Calculated properties

tetragonal TaW$_{7}$ [P$\bar{4}$m2, #115] / r²SCAN / ρ 18.55 g/cm3 / avg. NN distance r$_{NN}$ 2.613 angstrom / length of lattice vector a 5.084 angstrom / lattice parameter c 5.083 angstrom / mean Ta–neighbor distance (12 nearest neighbors) 2.928 angstrom / mean W–neighbor distance (12 nearest neighbors) 2.900 angstrom